PBE0-D3(BJ) run on gaseous Ba(iPr-amd)2, iPr-amd: N,N'-diisopropylacetamidinato finished: min. d(Ba-N) (central atom–ligand) = 2.605 angstrom, longest center-to-ligand Ba-N distance = 2.642 angstrom, intrinsic atomic orbital partial charge on the central barium = 1.81 e, central-atom Ba charge from Bader charge analysis = 1.57 e